Computed values

formula & symmetry & system & functional & remark & result \\
\hline
bixbyite In$_2$O$_3$ & Ia$\bar{3}$, cubic & $\mathrm{Ag_{In}}$ center, 6-coordinate In site, mean In–O bond length 2.19 Å, spin-only moments 0 μB (charge 0) and 1 μB (charge -1) & HISS + one-dimensional multiphonon theory with HSE06 coupling & the host also self-traps holes; other routes probably dominate; such values missed their lab check badly, and real capture can be far faster & direct multiphonon capture cross-section at 300 K (hole capture at charge -1) 4.8e-17 cm² \\
interstitial O near a-SiO$_2$ on a-InGaZnO$_4$, model 2 & - & in a-InGaZnO$_4$, 4.0 Å from interface 2, bonded to 2 In + 1 Zn for q = +2 and 2 In + 1 Zn for q = -2 & HSE06 & one site in one model; the defect moves or rebonds away from this site & net spin moment (charge state -2) 0.00 μB; length of the O atom's shortest bond, to Zn (charge state -2) 1.946 Å; intrinsic atomic orbital (IAO) charge of the O atom (charge state -2) -0.99 e \\
Ru(0001) surface with a monolayer of hydrogen adsorbed at fcc hollow sites & - & Si atom (in a molecule with no bond to the surface; bonded to 2 N and 2 C) of intact adsorbed SiMe2(NMe2)2, surface coverage 0.99 nm⁻² & r2SCAN+rVV10 & at best metastable, as a reacted form is lower & shortest bond length Si-N 1.75 Å; longest bond length Si-N 1.76 Å; shortest bond length Si-C 1.86 Å; longest bond length Si-C 1.88 Å; height above the adsorbate-free surface's top heavy atom 4.2 Å \\
initially clean Au(111) after adsorption of 6.9 F atoms per nm² & - & 0.87 nm² surface cell & r2SCAN+rVV10 & a rebuilt layer, which a real surface needn't reach; from a provisional projection & mean F-Au ICOHP (added F bonded to 2 Au) -1.51 eV; mean F-Au bond order ICOBI (added F bonded to 2 Au) 0.21 \\
4H-CSi & - & ($\mathrm{Ga_{Si}}$ + $\mathrm{P_{C}}$) complex, 4H polytype, charge 0, Cs symmetry, local vibrational mode: the only one, in a phonon gap & r2SCAN & - & share of the mode's kinetic energy (on the defect's P) 0.39; share of the mode's kinetic energy (on a Si 2.12 Å from the defect's P, the highest in share of 3 such) 0.21; share of the mode's kinetic energy (on a Si 2.12 Å from the defect's P, the 2nd highest in share of 3 such) 0.18; share of the mode's kinetic energy (on a Si 2.12 Å from the defect's P, the 3rd highest in share of 3 such) 0.03; angle of the motion from the c axis (for the defect's P) 29 degrees \\
ZrSi2 & Cmcm & Al on Zr's site, rich limits set by the pure elements or spontaneous vacancies, ignoring other compounds & RPBE on r2SCAN geometries & not checked against measurements & solution energy (Zr-rich, Al from bulk Al) 3.48 eV; solution energy (Si-rich, Al from bulk Al) 1.82 eV \\
reaction Ir(MeCp)(cod)* + H* → Ir(cod)* + MeCpH* on Ir(211) & - & MeCpH: 1-methylcyclopentadiene, cod: 1,5-cyclooctadiene & harmonic transition-state theory on optB88-vdW//rev-vdW-DF2 & the same calculation in rev-vdW-DF2 missed its lab check on barriers; an adsorbate's ring lies on the surface, and has nearly left its metal; a much lower path may exist & log10 of the forward rate constant in s⁻¹ (200 °C, per site at unit coverages) -1.4; log10 of the forward rate constant in s⁻¹ (300 °C, per site at unit coverages) 1.3; log10 of the forward rate constant in s⁻¹ (400 °C, per site at unit coverages) 3.1 \\
zinc-blende GaP & F-43m & O on P's site next to Si on Ga's site, charge +1, spin 1/2, about Cs symmetry, nucleus: Ga with 4 P at 2.36 to 2.39 Å, 3.82 Å from the atom with the most spin, mean of 2 alike & DD-PBE0 on HSE06 geometries & this charge is never the stable one & net spin on the atom (in its Voronoi cell) 0.010 electrons \\
ZrSiO4 & I41/amd & P on Si's site next to a vacancy of O, in its lowest form at each charge & r2SCAN & the spin is unsure; not checked against measurements & transition level above valence band (0/-1) 4.76 eV; pressure coefficient of the transition level's height above the valence band (0/-1) -4 meV/GPa; pressure coefficient of the transition level's depth below the conduction band (0/-1) 31 meV/GPa \\
Mo & Im$\bar{3}$m, cubic & pair of Cl atoms, each substituting for Mo,, 108 atoms in the defect-free supercell & r2SCAN & not checked against measurements; the two sharing one site, which wasn't tried, may be lower; only an order of magnitude, with no vibrational entropy & log10 of the equilibrium pairing constant (the pairs' concentration over the product of the lone atoms', all per host atom, in dilute solution at 100 °C) 15.0; log10 of the equilibrium pairing constant (the pairs' concentration over the product of the lone atoms', all per host atom, in dilute solution at 400 °C) 8.4 \\
Hf$_2$Si$_2$O$_5$N$_2$ with an amorphous structure & - & one He atom, min.-energy site, 1 cell, d(center–nearest atom) = 2.75 Å in pristine glass, min. contact d(He···O) = 2.76 Å & PBE0-D3(BJ) on r2SCAN+rVV10 geometries & not checked against measurements; a learned potential made the glass & solution energy (from the free gas, negative if bound) -0.03 eV \\
the reaction MoF2* + H* → MoF* + HF* on Si-terminated Mo5Si3(110) & - & - & harmonic transition-state theory on r2SCAN+rVV10//rev-vdW-DF2 & the same calculation in rev-vdW-DF2 missed its lab check on barriers; the saddle is only one stage's, and another may be higher; DFT didn't follow the whole path & log10 of the forward rate constant in s⁻¹ (200 °C, per site at unit coverages) -0.2; log10 of the forward rate constant in s⁻¹ (300 °C, per site at unit coverages) 2.2; log10 of the forward rate constant in s⁻¹ (400 °C, per site at unit coverages) 3.9; log10 of the backward rate constant in s⁻¹ (300 °C, per site at unit coverages) 11.0 \\